Computed values

Calculations on the reaction [C4H9O3P]H* + Hf(NMe2)4 → [C4H9O3P]Hf(NMe2)3* + HNMe2 (Hf(NMe2)4 = tetrakis(dimethylamido)hafnium) at a full inhibitor layer of butylphosphonic acid (bound by BuPO3H2 → PC4H10O3* + ½ H2; 5.6 per nm²) on TiN (100), bare (1.78 nm² surface unit cell, gas-phase pressure of 10 Pa) with transition-state theory on optB88-vdW//r²SCAN+rVV10 (remark: not checked against measurements; from a constrained structure, not a true saddle; its electronic state is in doubt; the final products' energy is unknown; with estimated vibrations) yield a log10 of the net rate per site in s⁻¹, ignoring competing reactions (150 °C) of -80.6, a log10 of the net rate per site in s⁻¹, ignoring competing reactions (250 °C) of -66.7 and a log10 of the net rate per site in s⁻¹, ignoring competing reactions (350 °C) of -57.1.
Calculations on MoOCl4 adsorbed on a full inhibitor layer of acetylacetone (enol) (bound by Hacac + OH* → C5H7O2* + H2O; 3.6 per nm²), less one molecule per cell, on amorphous Al2O3 with 7.2 OH per nm² (1.11 nm² cell) with r²SCAN+rVV10 (remark: not checked against measurements; a better pose may have been missed; one patch of a glass that a learned potential made; the slab has a lower form) yield a molecular adsorption energy (negative if bound) of -0.76 eV.
Calculations on the aqueous cleavage of the Si-O bond of Si-OH at a corner of the cage Si4O6, whose other corners bear H (a cluster model of SiO2) by HF with H3O⁺ (3 extra explicit H2O, [preassociated etchant] = 1 M, associative mechanism) with ωB97M-V/C-PCM//B3LYP-D4 (remark: this method missed its lab check) yield a Gibbs energy of the reactant complex relative to the separated reactants (25 °C) of 43.2 kJ/mol, a Gibbs energy of the first transition state relative to the separated reactants (Si-F forms, 25 °C) of 67.0 kJ/mol, a Gibbs energy of the first intermediate relative to the separated reactants (adduct, 25 °C) of 59.2 kJ/mol, a Gibbs energy of the second intermediate relative to the separated reactants (adduct, 25 °C) of 34.6 kJ/mol, a Gibbs energy of the third transition state relative to the separated reactants (Si-O breaks, 25 °C) of 30.9 kJ/mol and a Gibbs energy of the product complex relative to the separated reactants (25 °C) of 21.8 kJ/mol.
With PBE0-D3(BJ)/SMD//B3LYP-D4, we obtain for Ge–Si oxidation by ClO⁻(aq) in SiGe modeled as the Ge(SiH₃)(OH)₂-SiH₃ cluster (microsolvated by 3 additional H2O, c(etchant) = 1 mol/L, oxidation in multiple steps) (remark: this method missed its lab check; ωB97M-V's barriers for Ge and SiGe are far above those from measured etch rates) a Gibbs energy barrier at 25 °C (largest rise from the reactants or any minimum reached first) of 37.3 kJ/mol and a log10 of the Eyring rate per bond in s⁻¹ (25 °C, 1 mol/L of etchant) of 6.3.